Simulation summary

Task: estimate the r2SCAN+SOC result for ordered Sn<sub>0.5</sub>Si<sub>2.5</sub>P<sub>4</sub> (Pm) (remark: doubtful: the cells may differ in a second way, such as a distortion that only some of them made, so their differences needn't come from the stated change).
Answer: theoretical band gap 0.2 eV

Q: What does TASK give for Cr4Se5S3 (Cm) (remark: doubtful: a missing or small moment may come from starting with too little spin, or none)?
A: The theoretical band gap is 0.4 eV.

Q: What does hybrid DFT (HSE06) give for B<sub>5</sub>As<sub>2</sub>Sb<sub>3</sub> (Imm2)?
A: The theoretical band gap is 1.2 eV.

Q: What does DFT (LDA) give for AlMoGe (P3<sub>2</sub>12)?
A: The theoretical band gap is 0.0 eV.